{"compound": "IGZO", "space_group": "P2/m, no. 10", "system": "W(In)–Hᵢ center, ordered alloy", "method": "r2SCAN meta-GGA", "(3+/2+) level relative to the valence band maximum [eV]": 1.56}
{"compound": "hexagonal germania", "system": "Al(Ge)–Y(Ge) center", "method": "PBE0", "remark": "Al_Ge–Y_Ge can rearrange into a lower defect; the host may rearrange around Al_Ge–Y_Ge(+2)", "(2+/0) level relative to the valence band maximum [eV]": 0.63}
{"compound": "NbS₂ICl", "space_group": "P1̄, no. 2", "method": "r2SCAN+rVV10", "electron affinity of an isolated layer [eV]": 3.99, "monolayer thickness t (top to bottom atomic plane) [Å]": 4.06, "layer-to-layer distance in the crystal [Å]": 6.57, "minimum interlayer atom–atom distance [Å]": 3.52}
{"compound": "BaGa4O7", "space_group": "Pmn21", "system": "Cl on O's site, site 4b at 0.13 0.72 0.86, in the growth that favours it most", "method": "r2SCAN with HSE06 band edges", "remark": "further charges may be stable", "E_f(q = +1, EF = E_VBM) [eV]": -2.22, "E_f(q = -1, EF = E_VBM) [eV]": 6.84}
{"compound": "hafnium aluminum carbide (HfAl₄C₄)", "space_group": "P3̄m1, no. 164", "system": "(101̄0) facet, terminated by HfAl₂C₂ over Al₄C₄", "method": "r2SCAN meta-GGA", "direction-averaged surface stress (tensile positive) [N/m]": -0.6}
{"compound": "manganese iron oxide (MnFe₃O₅)", "space_group": "Cmcm, no. 63", "system": "(001) facet, terminated by MnO over O, from the bulk band edges", "method": "HSE06 hybrid DFT", "E_vac − E_VBM [eV]": 5.12}
{"compound": "type-I clathrate Na₄Si₂₃(100) surface", "system": "terminated by Na₂Si₆ (out of Na₃Si₆) over 2 Si", "method": "r2SCAN meta-GGA", "workfunction [eV]": 3.84}
{"compound": "uranium iron germanide (U₃Fe₄Ge₄)", "space_group": "Immm, no. 71", "system": "(100) facet, terminated by U₃Fe₄Ge₄ over U₃Fe₄Ge₄", "method": "r2SCAN meta-GGA", "surface energy σ [J m-2]": 1.65}
{"compound": "InGaAs2", "space_group": "P-4m2", "system": "Zn migration by the interstitial mechanism, ordered zinc-blende, charge +2", "method": "r2SCAN meta-GGA", "barrier to migration along the (0 0 1) plane [eV]": 0.72, "upper-bound migration barrier for 3D percolation [eV]": 0.78}
{"compound": "yttrium iridium oxide (Y₃IrO₆)", "space_group": "R3̄, no. 148", "method": "r2SCAN with HSE06 band edges", "remark": "only lower bounds", "p-type pinning energy E_pin(p) − E_VBM [eV]": -1.20, "n-type doping limit (E_CBM − EF) [eV]": 2.70}
{"compound": "ordered Ga₀.₅Al₁.₅O₃", "space_group": "R3̄, no. 148", "system": "point defect Co(Ga)", "method": "r2SCAN with HSE06 band edges", "zero-phonon line for electron capture in charge state +1 [eV]": 5.32, "reorganization energy for electron capture by the q = +1 defect [eV]": 0.86, "mean phonon energy Eph for capture of an electron by the +1 charge state [meV]": 86, "Huang–Rhys factor S (lower bound, electron capture, q = +1)": 9.9, "classical electron capture barrier ΔEb (initial charge +1) [eV]": 5.81, "photoluminescence peak energy for radiative recombination of a conduction-band electron with the defect in charge state +1 [eV]": 4.46}
{"compound": "Ti₃O₃N₂", "space_group": "Cmcm, no. 63", "system": "point defect Tm(Ti), Wyckoff position 4c at (0, 0.2, 0.25), chemical potentials set by the host's decomposition phases", "method": "r2SCAN with HSE06 band edges", "midgap formation energy [eV]": 2.18}
{"compound": "thallium copper hafnium selenide (Tl₂Cu₂Hf₃Se₈)", "space_group": "C2/m, no. 12", "system": "(201̄) facet, terminated by Tl over Se", "method": "r2SCAN+rVV10", "computed electronic band gap of the surface [eV]": 0.79}
{"compound": "CsTeSe₃", "space_group": "P2₁/c, no. 14", "system": "point defect As(Se), 4e (0.45, 0.2, 0.58)", "method": "HSE06 hybrid DFT", "remark": "further charges may be stable", "(+/0) level relative to the valence band maximum [eV]": 0.17, "(+/0) level's depth below the conduction band minimum [eV]": 1.14, "(0/-) level relative to the valence band maximum [eV]": 0.41, "(0/-) level's depth below the conduction band minimum [eV]": 0.90}
{"compound": "CsTi2Cl7", "space_group": "P21/m", "system": "(100) surface, ending in Cs over Cl", "method": "r2SCAN+U+rVV10", "outward displacement of the outermost Cs atoms relative to the slab centre [Å]": -0.30}
{"compound": "Ca-Mg-Rh compound Ca₅Mg₄Rh₄", "space_group": "I4/m, no. 87", "system": "(001) facet, terminated by Ca₅Mg₄Rh₄ over Ca₅Mg₄Rh₄", "method": "r2SCAN meta-GGA", "surface energy σ [J m-2]": 0.92}
{"compound": "PdB₂O₄", "space_group": "I4̄2d, no. 122", "system": "point defect Ge(B), 8d: 1.0, 0.25, 0.12", "method": "r2SCAN with HSE06 band edges", "remark": "further charges may be stable", "(+/0) level relative to the valence band maximum [eV]": 1.97, "(+/0) level's depth below the conduction band minimum [eV]": 0.95}
{"compound": "zirconium vanadium oxide (ZrVO₄)", "space_group": "C2/m, no. 12", "system": "(110) facet, terminated by O over O and V, from the bulk band edges", "method": "HSE06 hybrid DFT", "E_vac − E_CBM [eV]": 3.72}
{"compound": "Pb0.257Ba0.743Se", "space_group": "Fm-3m", "system": "random alloy", "method": "r2SCAN+rVV10", "mean atomic volume [Å3/atom]": 34.2}
{"compound": "La₄B₂CI₅(100) surface", "space_group": "C2/m, no. 12", "system": "terminated by 2 I over LaI₂", "method": "r2SCAN+rVV10", "workfunction [eV]": 3.16}
{"compound": "β-tellurium dioxide", "system": "point defect Teᵢ, under the most favorable growth conditions for the defect", "method": "r2SCAN+rVV10 with HSE06 band edges", "remark": "further charges may be stable", "midgap formation energy [eV]": 3.04}
{"compound": "monoclinic hafnia", "system": "Lu(Hf)–W(Hf) center", "method": "PBE0", "(+/0) level relative to the valence band maximum [eV]": 3.41, "(0/-) level relative to the valence band maximum [eV]": 4.10, "(-/2-) level relative to the valence band maximum [eV]": 5.65}
{"compound": "ScF3", "space_group": "Pm-3m", "system": "Ce on Sc's site, in the growth that favours it most", "method": "r2SCAN with HSE06 band edges", "E_f(q = +1, EF = E_VBM) [eV]": -3.32, "E_f(q = 0, EF = E_VBM) [eV]": 1.55}
{"compound": "Al₂.₅Ni₁.₅C₃", "space_group": "R3̄m, no. 166", "system": "chemically disordered alloy", "method": "r2SCAN meta-GGA", "mean atomic volume [Å3/atom]": 10.9}
{"compound": "iron cobalt arsenide (FeCoAs)", "space_group": "P6̄2m, no. 189", "system": "(0001) facet, terminated by Co₃As₂ over Fe₃As", "method": "r2SCAN meta-GGA", "workfunction [eV]": 5.01}
{"compound": "zinc indium chloride (Zn₃In₂Cl₈)", "space_group": "C2/m, no. 12", "method": "r2SCAN+rVV10", "E_f [eV/atom]": -1.24}
{"compound": "ScCu2Si2", "space_group": "I4/mmm", "system": "(103) surface, ending in Cu over Si", "method": "r2SCAN meta-GGA", "surface energy σ [J m-2]": 1.42}
{"compound": "TiSe₂O₆", "space_group": "P2₁/c, no. 14", "system": "point defect N(O), 4e (0.26, 0.16, 0.17)", "method": "r2SCAN with HSE06 band edges", "remark": "further charges may be stable", "emission bandwidth at room temperature for electron capture by a center of charge 0 [eV]": 0.69}
{"compound": "half-Heusler BiNiDy(111) surface", "system": "terminated by Bi over Ni, from the bulk band edges", "method": "r2SCAN meta-GGA", "remark": "4f levels left out", "E_vac − E_VBM [eV]": 4.73}
{"compound": "MgNiGe", "space_group": "Pnma", "system": "(101) surface, ending in Mg2Ge over Ni", "method": "r2SCAN meta-GGA", "surface energy σ [J m-2]": 1.05}
{"compound": "Bi₂Sr₂O₂Se₃", "space_group": "C2/m, no. 12", "system": "point defect N(O), under the most favorable growth conditions for the defect", "method": "r2SCAN with HSE06 band edges", "midgap formation energy [eV]": 3.01}
{"compound": "zirconium gallium silicide (Zr₄GaSi)", "space_group": "I422, no. 97", "system": "(100) facet, terminated by 2 Zr over GaSi", "method": "r2SCAN meta-GGA", "direction-averaged surface stress (tensile positive) [N/m]": 0.2}